Crystal; Space group; Theory; avg. Im ε_inter for λ from 800 to 2500 nm
La3Ni4P4; Immm, No. 71; r2SCAN; 27
LaAuZnAl2; I-4m2, No. 119; r2SCAN; 24
Rh2ZrSb; P63/mmc, No. 194; r2SCAN; 20
HfZr2NiCu2In3; Amm2, No. 38; r2SCAN; 34
Sc3RuPt2; P-3m1, No. 164; r2SCAN; 24
La2Pd5Cu2Ag; P4/mbm, No. 127; r2SCAN; 33
Pd2Au6Al; C2/m; r2SCAN; 24
Sc6SiAs2Te3; C2/m, No. 12; r2SCAN; 4.9
La2SnSb4; P-4m2; r²SCAN+rVV10; 30
PtTe2Se2; C2/m; r²SCAN+rVV10; 15
Pd9AlSn2; P4/mmm; r2SCAN; 37
HfTaMnRu; P4mm, No. 99; r2SCAN; 21